Calculated properties

SCAN run on B1 strontium monotelluride, +1.5% equibiaxial strain in (001) finished: hole eff. mass (directional harmonic avg.) = 0.389 m0, strain energy per atom = 4.450 meV per atom, mean in-plane stress (negative in compression) = 1.238 GPa
GGA-PBE run on ordered WS1.5Se0.5, two-dimensional crystal finished: calculated energy gap = 1.77 eV